Computed values

According to DFT-PBE, In5Bi3 (space group I4/mcm) (-1.5% uniaxial strain along [110]) has a mean lateral strain ε_lat of 0.696 %.
According to DFT (r2SCAN), Al4Ba (space group I4/mmm, no. 139) ([001] axis strained uniaxially by -1.5%) has a mean lateral strain ε_lat of 0.436 %.
At the DFT-PBEsol level, chromium sesquiselenide (space group R-3, no. 148) ([0001] axis strained uniaxially by +0.75%) shows a mean lateral strain ε_lat of -0.212 %.
At the DFT-PBEsol level, Li3PS4 (space group I-42m) (+1% uniaxial strain along [110]) shows a mean lateral strain ε_lat of -0.393 %.
According to DFT-PBEsol, In3CuAs2Se2 (space group P-4m2, no. 115) ([110] axis strained uniaxially by -3%) (remark: doubtful) has a mean lateral strain ε_lat of 1.221 %.
At the DFT-PBEsol level, Hf2Zr3C5 (space group R-3m) (-0.5% uniaxial strain along [1-100]) shows a mean lateral strain ε_lat of 0.106 %.
According to DFT-PBEsol, 27R-carborundum (space group R3m, no. 160) ([1-100] axis strained uniaxially by +1%) has a mean lateral strain ε_lat of -0.147 %.
At the DFT-PBE level, ordered ZnS0.5Se0.5 (space group P3m1, no. 156) ([11-20] axis strained uniaxially by -0.75%) shows a mean lateral strain ε_lat of 0.209 %.
At the DFT-PBE level, ordered Ni3Ge0.5Si0.5 (space group P4/mmm, no. 123) ([001] axis strained uniaxially by -1%) shows a mean lateral strain ε_lat of 0.349 %.
According to DFT-PBE, ZnCdMgO3 (space group P3m1, no. 156) ([0001] axis strained uniaxially by +4.5%) has a mean lateral strain ε_lat of -1.270 %.
At the DFT-PBEsol level, FeCoO2 (space group P3m1) (+0.75% uniaxial strain along [0001]) (remark: doubtful) shows a mean lateral strain ε_lat of -0.296 %.
According to DFT (r2SCAN), δ-molybdenum mononitride (space group P6_3mc, no. 186) ([0001] axis strained uniaxially by -1%) has a mean lateral strain ε_lat of 0.332 %.
According to DFT-PBE, cesium scandium double molybdate (space group P-3m1, no. 164) ([1-100] axis strained uniaxially by +0.5%) has a mean lateral strain ε_lat of -0.180 %.
At the DFT-PBE level, InSc2YN4 (space group I4/mmm, no. 139) ([110] axis strained uniaxially by -0.8%) shows a mean lateral strain ε_lat of 0.180 %.
At the DFT-PBEsol level, yttrium monoaluminate (space group R-3c, no. 167) ([0001] axis strained uniaxially by +1%) shows a mean lateral strain ε_lat of -0.171 %.
At the DFT-PBE level, TaTiPb2O6 (space group P4/mmm, no. 123) ([110] axis strained uniaxially by +0.8%) shows a mean lateral strain ε_lat of -0.296 %.
At the DFT (r2SCAN) level, ordered Ta0.2Nb0.8N (space group P-6m2, no. 187) ([11-20] axis strained uniaxially by +1%) shows a mean lateral strain ε_lat of -0.229 %.
At the DFT-PBEsol level, Cu2Co3 (space group P-3m1, no. 164) ([0001] axis strained uniaxially by +2.4%) shows a mean lateral strain ε_lat of -0.497 %.
At the DFT-PBE level, SrCaO2 (space group R-3m) (+1.2% uniaxial strain along [0001]) shows a mean lateral strain ε_lat of -0.262 %.
According to PBE+D3(BJ), stage-2 lithiated graphite (LiC12) ([1-100] axis strained uniaxially by +1.2%) has a mean lateral strain ε_lat of -0.002 %.
According to DFT-PBEsol, tetragonal lead(II) titanate ([110] axis strained uniaxially by +0.8%) has a mean lateral strain ε_lat of -0.536 %.
According to PBE+D3(BJ), ordered Hf0.5Zr0.5SSe (space group P-3m1, no. 164) ([1-100] axis strained uniaxially by +2%) has a mean lateral strain ε_lat of -0.347 %.
According to DFT-PBEsol, InSc2Y2N5 (space group R3m, no. 160) ([0001] axis strained uniaxially by -0.75%) has a mean lateral strain ε_lat of 0.155 %.
At the DFT-PBEsol level, ZnCdMg4O6 (space group P-3m1, no. 164) ([11-20] axis strained uniaxially by +2%) shows a mean lateral strain ε_lat of -0.471 %.